DFT results

formula, space group, case, functional, ionization energy [eV]
baddeleyite-type HfO2, -, "(100)-oriented surface, film 10.0 angstroms in thickness", sX-LDA, 8.6
trigonal CaBi2O6, "P-31m, trigonal", "(11-20)-oriented surface, film 8.3 angstroms in thickness", SCAN+rVV10, 7.5
CaMgSbI, -, nanosheet, PBEsol, 5.2
orthorhombic Ca2HfO4, "Pbam, orthorhombic", "(100)-oriented surface, film 8.5 angstroms in thickness", r2SCAN, 5.8
orthorhombic NaCN4H3O, "Pmma, orthorhombic", "nanosheet, number of layers: 2", r2SCAN, 7.0
LiBaP, P-6m2, "(11-20) surface, 17.5 Å film", HISS, 3.1
monoclinic Pb3Zn2S2Te3, "Cm, monoclinic", "(010)-oriented surface, film 6.1 angstroms in thickness", r2SCAN, 5.1
monoclinic BeZn3SeTe3, "Cm, monoclinic", "(010)-oriented surface, film 10.3 angstroms in thickness", HSE06, 5.8
monoclinic Ba4SbBr5, "C2/m, monoclinic", "(110)-oriented surface, film 9.5 angstroms in thickness", HSE06, 4.3
orthorhombic CaZrO3, "Cmcm, orthorhombic", "(010)-oriented surface, film 20.7 angstroms in thickness", r²SCAN+D3(BJ), 3.1
tetragonal Sr2AlBiO6, "I4/m, tetragonal", "(100)-oriented surface, film 11.1 angstroms in thickness", EV93, 5.1
hexagonal Ba2TlPCl2, "P-6m2, hexagonal", "(11-20)-oriented surface, film 4.4 angstroms in thickness", WC, 3.0
TiSiC2, P3m1, "(11-20) surface, 9.7 Å film", LDA, 4.5
orthorhombic GeO2, "Pnma, orthorhombic", "(100)-oriented surface, film 9.7 angstroms in thickness", r²SCAN+rVV10, 7.3
Cd2HgS2Se, Cmc21, "(100) surface, 6.3 Å film", LDA, 5.9
Cs2CaCdI6, -, "(10-10)-oriented slab, ca. 7 Å thick, outermost iodine exchanged for bromine", rev-vdW-DF2, 5.5